{"compound": "indium zinc oxide (amorphous, 1 In per 5 Zn)", "system": "O atom (bonded to 4 Zn; 2.64 Å from the defect) at interstitial H (charge -1; as H on metal; nearest metals Zn at 1.7 Å, Zn at 1.7 Å, Zn at 2.1 Å, Zn at 2.6 Å and In at 3.1 Å)", "method": "LAK on r²SCAN geometries", "remark": "such values missed their lab check; a learned potential made the glass; usually not the lowest form at this charge", "¹⁷O C_Q [MHz]": -1.26}
{"compound": "amorphous In-Ga-Zn oxide (In:Ga:Zn = 1:2:1)", "system": "O atom (bonded to 1 In and 2 Ga at 1.85 to 2.23 Å), defect-free, quenched sample 6", "method": "r²SCAN with semicore states", "remark": "such values missed their lab check; a learned potential made the glass", "¹⁷O C_Q [MHz]": -3.82}
{"compound": "amorphous phase of In-Ga-Zn-O with 3:1:1 cation stoichiometry", "system": "O atom (bonded to 2 In, 1 Ga and 1 Zn; 3.74 Å from the defect) at interstitial H (charge -1; as H on metal; nearest metals Zn at 1.7 Å, In at 1.8 Å, Zn at 2.8 Å, Ga at 3.1 Å and In at 3.2 Å)", "method": "HSE06 on r²SCAN geometries", "remark": "such values missed their lab check; a learned potential made the glass; usually not the lowest form at this charge", "¹⁷O C_Q [MHz]": 4.40}
{"compound": "amorphous phase of In-Ga-Zn-O with 5:1:6 cation stoichiometry", "system": "O atom (bonded to 2 In and 2 Zn; 3.96 Å from the defect) at two interstitial H from a split H2 (charge 0; as one H on metal and a hydroxyl; the metals nearest to either H are Zn at 1.7 Å, Zn at 1.8 Å, In at 2.7 Å, Zn at 2.7 Å and Zn at 2.7 Å)", "method": "r2SCAN", "remark": "such values missed their lab check; a learned potential made the glass", "¹⁷O C_Q [MHz]": 3.20, "quadrupolar asymmetry parameter ηQ": 0.42}